Simulation summary

LDA run on HfSn2Te3Se3, isolated sheet (remark: doubtful: it includes the strain energy of another functional's geometry) finished: mixing energy relative to isostructural HfSn2Se6 and HfSn2Te6 sheets = -5.058 meV atom⁻¹
GGA-PBEsol run on AlIn3Sb2As2 (Cmm2) (remark: doubtful) finished: Debye temperature from elastic constants = 222.3 K
SevenNet-0 (machine-learned potential) run on α-iron(110) surface, t_film = 7.9 Å finished: γ_surf = 1.21 J m⁻² [experiment: Fe (α (bcc), Im-3m): mean surface energy = 2.2 J/m²]
optB86b-vdW run on orthorhombic GeC2Si5 (Amm2) finished: N(E) within ~0.4 eV of EF = 0.162 states/eV per atom
PBE0@PBE run on orthorhombic hafnium germanate(100) surface (Cmmm), t_film = 6.5 Å finished: calculated direct gap Eg,dir = 4.341 eV
GGA-PBE run on PdAu (R-3m), (10-10) surface, 6.5 Å film finished: WF = 5.21 eV
HSE06@PBE run on InGaN2 (P3m1), (11-20) surface, 8.4 Å film finished: ionization potential = 6.14 eV
GGA-PBEsol run on orthorhombic CoPd2Ni(110) surface (Pmm2), t_film = 8.5 Å finished: WF = 5.13 eV
r²SCAN run on rhombohedral indium oxide finished: calculated bandgap energy = 1.52 eV [experiment: optical gap = 3.7 eV (corundum (α))]
HSE06+D3(BJ) run on trigonal MgCdZnO3 (P3m1) finished: calculated largest spacing between adjacent energy levels near the Fermi level = 2.542 eV, calculated HOMO-LUMO energy gap ΔEHL = 2.542 eV
GGA-PBE run on rhombohedral In3Al2PAs4 (R3m) finished: bulk modulus B0 = 57 GPa
r²SCAN run on orthorhombic Ta2AsP(010) surface (Imm2), t_film = 8.4 Å finished: WF = 4.79 eV